Computed values

Q: What does r2SCAN+rVV10 give for B3 calcium telluride?
A: The G-modulus is 3.5 GPa and the elastic modulus is 10.2 GPa.

Task: estimate the r²SCAN result for orthorhombic PdSn.
Answer: magnetic moment 0.00 μB per atom

Q: What does r²SCAN give for intermetallic Ti2TcHg (space group P4/mmm)?
A: The G-modulus is 64 GPa and the elastic modulus is 167 GPa.

Task: estimate the r2SCAN+rVV10 result for the potassium lead selenide K2Pb2Se3 (space group C2/c).
Answer: magnetic moment 0.00 μB per atom

Task: estimate the r²SCAN result for potassium tetrafluoroaurate (space group I4/mcm).
Answer: bulk modulus K 28 GPa

Task: estimate the r²SCAN result for intermetallic FeCo4Ga (space group C2/m).
Answer: highest magnetic moment on any atom 3.01 Bohr magnetons, saturation magnetic polarisation Js 1.67 T, magnitude of the spin polarisation P at the Fermi energy 57 % and energy change from FM to the most stable non-FM ordering 52 meV per magnetic atom

Q: What does r²SCAN give for the (10-11) facet of barium ruthenium oxide BaRu2O6 (space group P-31m)?
A: The surface energy is 0.75 J/m2.

Q: What does r2SCAN+U give for Cu2NiO3 (space group Pmmn)?
A: The magnetic moment is 0.00 μB per atom.

Q: What does r²SCAN give for the manganese zinc germanide MnZnGe (space group P4/nmm)?
A: The cell volume per atom is 15.8 Å3/atom.

Task: estimate the r²SCAN result for the barium nickel phosphide BaNi2P2 (space group I4/mmm).
Answer: computed band gap Eg 0.00 eV
In experiments on it, the band gap is 0 eV (122 type, a metal, no gap).

Task: estimate the HSE06 result for Rb2NaInF6 (space group Fm-3m).
Answer: computed band gap Eg 7.78 eV

Task: estimate the HSE06 result for Li2CdSiS4 (space group Pmn21).
Answer: ΔEf -1.10 eV/atom

Q: What does r²SCAN give for rock salt germanium selenide(110) surface (remark: perhaps lowered by a distortion)?
A: The surface energy is 0.20 J/m2.

Task: estimate the r²SCAN result for intermetallic Dy3Cu2Ga3 (space group Cmcm).
Answer: ρ_calc 8.63 g/cm3, E_compound − E_competing phases 19 meV atom⁻¹ and D(EF) 0.56 per eV per atom

Task: estimate the r²SCAN result for the (100) surface of Y3Ni2Si2 (space group Pbcm).
Answer: work function φ 3.16 eV

Q: What does HSE06 give for the iron oxide Fe9O10 (space group P-1)?
A: The computed direct gap Eg^dir is 1.82 eV, the ρ_calc is 5.62 g/cm3 and the E_compound − E_competing phases is 37 meV atom⁻¹.